First-principles data

| Formula | Symmetry | Functional | Remark | Formation enthalpy [eV per atom] | experiment |
|---|---|---|---|---|---|
| SnAl | P-6m2 | GGA-PBEsol | - | 0.11 | - |
| WNbGe | P4/nmm | DFT-LDA | doubtful: it includes the strain energy of another functional's geometry | -0.18 | - |
| CaZn7O8 | P3m1 | r²SCAN | - | -1.82 | - |
| Sn8S5SeTe2 | P2/m | GGA-PBEsol | - | -0.39 | - |
| SnCoIrCr | F-43m | RPA@PBEsol | doubtful: it includes the strain energy of another functional's geometry | -0.07 | - |
| HgCdBeSe3 | P3m1 | SCAN | doubtful: it includes the strain energy of another functional's geometry | -0.51 | - |
| WMoSi4 | P4/nmm | vdW-DF-cx | doubtful: it includes the strain energy of another functional's geometry | -0.46 | - |
| post-perovskite aluminium oxide | - | MACE-MPA-0 (machine-learned potential) | - | -2.88 | Al2O3 (corundum, R-3c): formation enthalpy -3.4735 eV/atom (single crystal, 298.15 K, combustion calorimetry) |
| MgCoAu2B | P4/mmm | GGA-PBEsol | - | -0.02 | - |
| C18H19F2FeN6O3S2 | Cc | rVV10 | doubtful: the run may have ended in a false, metastable or unconverged electronic or spin state | -0.27 | - |
| Ni2CoHf3Si3 | P3m1 | BLYP | doubtful: it includes the strain energy of another functional's geometry | -0.38 | - |
| CrCs2F4 | I4/mmm | OFR2 | not the ground state; doubtful: it includes the strain energy of another functional's geometry | -2.57 | - |